Computed values

Task: estimate the DFT (r2SCAN) result for Cu2Rh7Sr3 in R-3m.
Answer: 11 component of the elastic stiffness tensor in Voigt notation 193 GPa, 12 component of the elastic stiffness tensor in Voigt notation 105 GPa, 13 component of the elastic stiffness tensor in Voigt notation 87.1 GPa, 33 component of the elastic stiffness tensor in Voigt notation 190 GPa, 44 component of the elastic stiffness tensor in Voigt notation 48.6 GPa and 14 component of the elastic stiffness tensor in Voigt notation 6.9 GPa

Task: estimate the hybrid DFT (HSE06) result for AuLaOTe in P4/nmm.
Answer: calculated minimum direct band gap 1.63 eV, calculated Eg (with SOC) 1.42 eV and calculated SOC-corrected minimum direct gap 1.42 eV

Q: What does r2SCAN shifted to the HSE06 gap give for BaCsH6Rh in F-43m?
A: The threshold energy for direct absorption of 10 per micrometer is 4.82 eV, the absorption coefficient at 589 nm from direct transitions is 0.00 per μm and the ideal solar cell efficiency η (thickness L = 0.5 μm, direct absorption) is 0.0 %.

Task: estimate the DFT (r2SCAN) result for EuSiN2 in I-42d.
Answer: average volume per atom 12.9 Å³ per atom

Q: What does hybrid DFT (HSE06) give for CaClHO in P3m1?
A: The calculated band-gap energy is 6.75 eV.

Q: What does DFT (r2SCAN) give for La2GeAt2 in R-3m?
A: The r2SCAN band gap without spin-orbit coupling is 0.59 eV.

Task: estimate the r2SCAN+U result for F6FeInRb in C2.
Answer: μ0M 0.29 T

Task: estimate the r2SCAN+U result for Co3LiNa4O8 in C2/m.
Answer: ΔEf -1.49 eV atom⁻¹

Task: estimate the DFT (r2SCAN) result for Pd5Au in C2/m.
Answer: 4d-projected electron count per Pd site in the occupied bands 9.3, DOS-weighted average of E − EF over occupied Pd 4d states -2.38 eV, 5d-projected electron count per Au site in the occupied bands 9.7 and DOS-weighted average of E − EF over occupied Au 5d states -4.07 eV

Task: estimate the r2SCAN+U+rVV10 result for Br12Mo2W in P-31m.
Answer: n-type DOS effective mass 4.1 m₀, effective density of states in the conduction band at 300 K 2.1e+20 cm⁻³, CB1–CB2 separation within the CBM spin channel 0.27 eV, effective hole mass 4.0 m₀, mh* (DOS) 9.3 m₀ and effective density of states for holes at T = 300 K 7.1e+20 cm⁻³

Q: What does r2SCAN+U give for MgCrF5 in Immm?
A: The effective mass of electrons is 1.40 m₀.

Task: estimate the r2SCAN+rVV10 result for InGaS3 in Cmc21.
Answer: pressure coefficient of the band gap dE_g/dP -7.7 meV/GPa, calculated ∂Eg/∂(ln V) 0.26 eV, calculated volume deformation potential of the minimum direct band gap 0.83 eV and bulk modulus (K) 33.9 GPa